DFT results

Task: estimate the r2SCAN result for a Cd dopant on a Zn site in monoclinic ordered ZnSnP0.5As1.5 (C2) (1 in 12).
Answer: a-axis lattice constant 13.05 Å, b 5.839 Å, cell parameter along the c axis 5.819 Å, mean dopant–neighbour distance over the 4 closest atoms 2.600 Å and volume change per atom 0.987 %

Task: estimate the HISS result for a Cu dopant on a Ca site in rhombohedral tricalcium uranate (R-3) (1 in 12).
Answer: theoretical electronic gap between occupied and empty levels 4.442 eV, net magnetic moment of the simulation cell (spin only) 1 μB and maximum site-projected spin moment 0.762 μB